Calculated properties

CoCuAl3 in P3m1, (11-20) surface, 4.0 Å film | EAM (force field) | surface energy per unit area 1.2 J/m2
MoPBr in P6₃mc, no. 186, two-dimensional crystal, 2-layer-thick film | PBE+D3(BJ) (remark: doubtful) | work function Φ 5.7 eV
GeSb₂Te₄ in R3̄m, no. 166 | GGA-PBE | ΔHf 0.0 eV atom⁻¹ [measured: formation enthalpy -79.14 kJ/mol (layered tetradymite-like, 298 K, silver-saturated, extrapolated from 455-505 K, EMF of galvanic cells)]
ordered Cd₀.₂Zn₀.₈S₀.₈Se₀.₂ in R3m, no. 160 | PET-MAD-S 1.6 (machine-learned potential) (remark: without LO-TO splitting) | highest Γ-point phonon frequency 341 cm⁻¹
BP, two-dimensional crystal | HSE06@PBE | electron affinity (EA) 4.0 eV
AlB₂ in P6/mmm, no. 191 | AM05 (remark: doubtful: it includes the strain energy of another functional's geometry) | ΔHf -0.1 eV atom⁻¹ [measured: formation enthalpy -16 kcal/mol (298 K)]
Ge5Si in Cm | optB88-vdW | theoretical HOMO-LUMO energy gap ΔEHL 0.000 eV
In₂GaAs₂Sb in Imm2, no. 44, (010)-oriented surface, 12.9 Å slab | r2SCAN+D3(BJ) | electron affinity (EA) 3.9 eV
L21 TiFe₂Sn, Sn-site Al (Al_Sn), 12.5% Al substitution | GGA-PBEsol | average DOS within approximately ±0.4 eV of the Fermi level 0.420 states/eV per atom
rock-salt NiO, (110)-oriented surface, 5.8 Å slab | rigid-ion Morse (force field) (remark: not the ground state) | surface energy per unit area 2.1 J/m2
body-centered tetragonal ZnO, neutral native Zn interstitial (Znᵢ), biaxially strained by +3% in the (001) plane, cell of 32 atoms | PBE+D3(BJ) | theoretical largest Eg near the Fermi energy 0.414 eV | theoretical HOMO-LUMO energy gap ΔEHL 0.095 eV [measured: undoped ZnO (P63mc): band gap 3.44 eV (0 K, direct)]
Si₂CGe in P3m1, no. 156, (112̄0)-oriented surface, 8.6 Å slab | r²SCAN | electron affinity (EA) 4.5 eV